| Crystal | System | Theory | Remark | E_pot relative to the resting slab plus the isolated projectile [eV] |
|---|---|---|---|---|
| amorphous SiO2 with Si-CH3 at a density of 4.1 nm⁻² | one impact of a neutral 15 eV Ar atom, incident along the normal, aimed at a point 0.1 Å from the highest Si atom, on a line that passes 1.28 Å from H 1.7 Å above the top and 1.40 Å from C 0.8 Å above the top, slab at 0 K, at the moment of the greatest force on the projectile | RPBE on r2SCAN geometries | not checked against measurements; one trajectory, not a mean; a learned potential made the glass | 8.93 |